{"compound": "clean (111) surface of aluminum", "system": "surface Al atom (bonded to 6 Al, and to Cl and W of the adsorbate; 0.3 Å above the adsorbate-free surface's top heavy atom) beside the adsorbed product of the step WCl5 → WCl4* + Cl*, surface coverage 0.91 nm⁻²", "method": "r²SCAN ΔSCF on r²SCAN+rVV10 geometries", "remark": "its lab check passed, but had no case like this; the product may have lower forms", "Al 2p3/2 BE (vs. EF, one-point calibration to experiment) [eV]": 73.20, "aluminum 2p3/2 core-electron binding energy shift (ΔCEBE) from the same level in the substrate [eV]": 0.55, "initial-state contribution to the Al 2p3/2 core-level shift relative to the substrate peak [eV]": 0.50, "final-state (screening) contribution to the Al 2p3/2 binding energy shift from the substrate line [eV]": 0.05}
{"compound": "clean (10-10)-oriented AlN surface", "system": "surface Al atom (bonded to 3 N, and to Co of the adsorbate; 0.1 Å above the adsorbate-free surface's top heavy atom) beside reacted dicobalt hexacarbonyl tert-butylacetylene (rearranged), surface coverage 0.59 nm⁻²", "method": "r²SCAN ΔSCF on r²SCAN+rVV10 geometries", "remark": "its lab check passed, but had no case like this; its calibration, in a metal, may not carry over; other products may be lower", "Al 2p3/2 core ionization energy (relative to the vacuum level of the surface with no adsorbate, calibrated using one experimental peak) [eV]": 78.54}